Computed values

ordered GeSe0.75S0.25 (#2), hafnium substitutional on germanium (Hf_Ge), ordered alloy, Wyckoff 2i, site coordination 1 S + 2 Se, d_avg = 2.53 Å / r2SCAN+rVV10 (remark: a lower state may be missing; the spin is unsure; this charge state isn't settled) / Hf site-projected magnetic moment inside the PAW augmentation sphere, defect charge 0: 0.57 μB
fluorite calcium fluoride, hafnium substitutional on calcium (Hf_Ca) / r2SCAN (remark: the spin is unsure) / Hf site-projected magnetic moment inside the PAW augmentation sphere, defect charge 0: 1.32 μB / Hf site-projected magnetic moment inside the PAW augmentation sphere, defect charge -1: 0.60 μB / Hf site-projected magnetic moment inside the PAW augmentation sphere, defect charge -2: 0.91 μB